crystal, symmetry, system, functional, result
MnWTa₂, -, "thin (100)-oriented layer, roughly 9 Å in thickness, a {110} face of the cubic parent, outermost manganese substituted with rhenium", HSE06 hybrid DFT, N(E) within ~0.2 eV of EF 0.530 states/eV per atom
Mg6InGa5, C2/m, "(010) surface, 6.4 Å film", HSE06 hybrid DFT, work function Φ 3.84 eV